[r2SCAN] Fr4Sn2S5 (Cm): V/N = 41.2 Å³ per atom
[r²SCAN+U] MnH2F4 (Fdd2, No. 43): V/N = 11.1 Å³ per atom
[r2SCAN] Mn-Fe-Ga compound Mn6Fe3Ga (I41md, No. 109): V/N = 13.4 Å³ per atom
[r²SCAN+rVV10] LaYH4Cl2 (R3m): V/N = 15.8 Å³ per atom